Simulation summary

According to DFT (r2SCAN), an O vacancy near the interface of SiO2 on the polar faces of GaN (5.8 Å into the amorphous SiO2 from interface 1, the Ga face, (0001), of GaN against SiO2, at a site bonded to 2 Si) (remark: one site in one model; a metastable level in HSE06; includes a wider rearrangement of the stack; not converged with the cell's size; the same calculation in HSE06 missed its lab check) has a Fermi level position above the GaN VBM where the stable charge state changes between +1 and 0 of 1.09 eV.

According to TASK, V_O near the Al₂O₃/GaN(0001) interface (Al₂O₃/GaN interface #2 (N-polar, (0001̄)), 3.2 Å on the amorphous Al₂O₃ side, bonded to 3 Al) (remark: one site in one model; the glass itself may hold the carrier; includes a wider rearrangement of the stack; not converged with the cell's size; a lower structure may be missing; the same calculation in HSE06 missed its lab check) has a Fermi level position above the GaN VBM where the stable charge state changes between +2 and +1 of 2.34 eV.

According to TASK, a Ga dangling bond (backed by three N) with Si in place of the Ga near the interface of Si3N4 on the polar faces of GaN (0.6 Å deep in GaN, interface 1, Ga-face (0001) GaN/Si₃N₄) (remark: one site in one model; the defect moves or rebonds away from this site; a nearby site is lower; its depth differs with its charge; the same calculation in HSE06 missed its lab check) has a Fermi level position above the GaN VBM where the stable charge state changes between +2 and +1 of 1.53 eV.

At the HISS level, V_N near the interface of coherently strained Al₀.₂₅Ga₀.₇₅N on GaN(0001) (GaN side of interface 1, the Ga-face (0001) of GaN facing Al₀.₂₅Ga₀.₇₅N, 1.6 Å in, 4 Ga neighbours) (remark: one site in one model; a metastable level in HSE06; the same calculation in HSE06 missed its lab check) shows a Fermi level position above the GaN VBM where the stable charge state changes between +3 and +2 of 0.92 eV and a Fermi level position above the GaN VBM where the stable charge state changes between +2 and +1 of 0.86 eV.